compound  system  method  remark  O 1s core-electron binding energy (CEBE) from EF on a scale anchored to one measured line [eV]
bare Ir(111)  O atom (in CHO; bonded to C, and to Ir of the surface) of reacted HCHO (split into CHO (on Ir) and H (on Ir)), coverage 0.98 per nm²  r2SCAN ΔSCF on r2SCAN+rVV10 geometries  other products may be lower  530.98